Computed values

CaHOAt [C2/m, No. 12], Se atom occupying an At lattice site, sublattice concentration 1/8; hybrid DFT (HSE06) (remark: doubtful); net spin moment of the cell 0.000 μB; largest spin moment on one atom 0.230 μB
CuZnF$_5$ (copper zinc fluoride) [C2/c, No. 15], neutral F-site vacancy (site 3 of 3), cell size N$_{atoms}$ = 28; hybrid DFT (HSE06) (remark: not the ground state); computed gap between filled and empty levels 0.798 eV; net spin moment of the cell 7 μB; largest spin moment on one atom 1.302 μB
Sr-Ca-Zn-Ga compound Sr$_3$Ca$_3$Zn$_4$Ga$_2$ [P3m1, No. 156]; MACE-MPA-0 (machine-learned potential); transverse speed of sound in a polycrystal 2.221 km/s; elastic Debye temperature 242.0 K
SrCaAuN [Cmcm], (110) surface, 10.8 Å film; HISS; computed band gap 0.53 eV
ThIr2Ge2 [P4/nmm]; SevenNet-l3i5 (machine-learned potential); volume 18.7 Å³/atom
MgCoCrS$_4$ (magnesium cobalt chromium sulfide) [Imma, No. 74]; DFT (PBEsol); lattice constant a 6.970 Å; lattice constant b 6.979 Å; lattice constant c 9.883 Å
CaY$_2$AlO (calcium yttrium aluminum oxide) [P4/mmm, No. 123], neutral antisite Y on the Al sublattice, 30-atom supercell, referenced to the pure elements; SevenNet-0 (machine-learned potential); formation energy 1.89 eV
V-Pt-Ga compound V$_2$Pt$_9$Ga [P4/mmm, No. 123]; MS1 (remark: doubtful: it includes the strain energy of another functional's geometry); formation energy -0.58 eV/atom
SrRh$_6$Ge$_3$Si [P-6m2, No. 187]; revTPSS; density of states within about 0.4 eV of the Fermi level 0.407 states/eV per atom
Gd-Os compound GdOs$_2$ [P6$_3$/mmc, No. 194]; DFT (PBEsol); lattice constant a 5.257 Å; lattice constant c 8.867 Å [experiment: a = 5.319, c = 8.838 Å (MgZn2 type (C14))]
(100) CuBiSF$_2$ surface [Cmcm, No. 63], t$_{film}$ = 7.7 Å; r2SCAN+D3(BJ)+SOC (remark: doubtful: it includes the strain energy of another functional's geometry); surface energy 0.39 J/m2
Mg2ScZn [P4mm], (110) surface, 13.3 Å film; DFT (r2SCAN); mean distance to the nearest neighbour 2.878 Å; distance between the film's outermost nuclei 11.43 Å; shortest distance between two atoms 2.782 Å